MACE-MPA-0 (machine-learned potential) predicts that NbVC2 (R-3m) has a ΔE_f of -0.45 eV atom⁻¹.
revPBE predicts that BaBeTe2 (barium beryllium telluride) (R-3m, No. 166) has a ΔE_f of -0.63 eV atom⁻¹.
MACE-MPA-0 (machine-learned potential) gives ordered PtGe0.5Si0.5 (P4/mmm, No. 123) a ΔE_f of -0.25 eV atom⁻¹.
SevenNet-l3i5 (machine-learned potential) predicts that AlNaSiO4 (P63, No. 173) has a ΔE_f of -2.72 eV atom⁻¹. In experiments on AlNaSiO4 (phase not stated), the formation enthalpy is -2092.8 kJ/mol (298 K).
PBE gives intermetallic Mg9TmCo2 (P6/mmm, No. 191) a ΔE_f of 0.09 eV atom⁻¹.
PBEsol gives SrZrPd2As2 (strontium zirconium palladium arsenide) (R3m, No. 160) a ΔE_f of -0.83 eV atom⁻¹.
PBE+D3(BJ) gives Mg2AsTe2 (P63/mmc) a ΔE_f of -0.29 eV atom⁻¹.
PBEsol gives Pb2SnTiO6 (lead tin titanium oxide) (R3m, No. 160) a ΔE_f of -1.93 eV atom⁻¹.
RPBE gives AuPdCo2Ge4 (gold palladium cobalt germanide) (Pm, No. 6) (remark: doubtful: it includes the strain energy of another functional's geometry) a ΔE_f of -0.03 eV atom⁻¹.
PBEsol gives CuSnSb2 (copper tin antimonide) (R3m, No. 160) a ΔE_f of 0.23 eV atom⁻¹.
r²SCAN predicts that KAlHf2O6 (potassium aluminum hafnium oxide) (Amm2, No. 38) has a ΔE_f of -3.15 eV atom⁻¹.
PBEsol gives GaAlO3 (R-3) a ΔE_f of -2.54 eV atom⁻¹.
MACE-MPA-0 (machine-learned potential) gives HfZrNb2N4 (Pmmm) a ΔE_f of -1.37 eV atom⁻¹.
PBE gives BiInGa2O6 (R3) a ΔE_f of -1.53 eV atom⁻¹.
PBE+U gives Y3CrO6 (yttrium chromium oxide) (Cmc21, No. 36) a ΔE_f of -3.52 eV atom⁻¹.
SevenNet-0 (machine-learned potential) predicts that intermetallic PtNi3Al4 (P4/mmm, No. 123) has a ΔE_f of -0.74 eV atom⁻¹.
r²SCAN gives Ti2Mo2Ge3Si5 (Amm2) a ΔE_f of -0.29 eV atom⁻¹.
SCAN gives SnMgSi2O6 (C2/c) (remark: doubtful: it includes the strain energy of another functional's geometry) a ΔE_f of -2.69 eV atom⁻¹.
PBE predicts that intermetallic Pd7Al2Ga2 (P-6m2, No. 187) has a ΔE_f of -0.60 eV atom⁻¹.
r²SCAN gives CdSrAsBr (Pmm2, No. 25) a ΔE_f of -1.12 eV atom⁻¹.
PBE gives HfZrSi2O8 (C2/m) (remark: doubtful: it includes the strain energy of another functional's geometry) a ΔE_f of -2.94 eV atom⁻¹.
PW91 predicts that BaGeCO (P3m1) has a ΔE_f of -0.61 eV atom⁻¹.
PBE predicts that Co2NiRuSi8 (Pmm2) has a ΔE_f of -0.40 eV atom⁻¹.
PBE gives intermetallic TaVW2 (P2/m, No. 10) a ΔE_f of -0.05 eV atom⁻¹.
PBE predicts that Y3Sc4N7 (Cm) has a ΔE_f of -1.78 eV atom⁻¹.
PET-MAD-S 1.6 (machine-learned potential) predicts that hexagonal GST124 (remark: doubtful: it includes the strain energy of another functional's geometry) has a ΔE_f of 0.03 eV atom⁻¹. In experiments on it, the formation enthalpy is -79.14 kJ/mol (layered tetradymite-like, 298 K, silver-saturated, extrapolated from 455-505 K, EMF of galvanic cells).
r2SCAN+SOC gives TaNb6P7 (tantalum niobium phosphide) (R-3m, No. 166) (remark: doubtful: it includes the strain energy of another functional's geometry) a ΔE_f of -0.68 eV atom⁻¹.
PBE gives ordered CsCd0.5Hg0.5Cl3 (Fm-3m, No. 225) a ΔE_f of -1.34 eV atom⁻¹.
AM05 gives intermetallic TiNiCuZn (P4mm, No. 99) (remark: doubtful: it includes the strain energy of another functional's geometry) a ΔE_f of -0.21 eV atom⁻¹.
PBE gives CaLa2HfZn4 (R-3m) a ΔE_f of -0.14 eV atom⁻¹.
LDA predicts that intermetallic AgSn3 (P-6m2, No. 187) has a ΔE_f of 0.05 eV atom⁻¹.
SCAN predicts that hieratite (potassium fluorosilicate) has a ΔE_f of -3.38 eV atom⁻¹. In experiments on it, the formation enthalpy is -2956 kJ/mol, or -3.4041 eV/atom (298 K).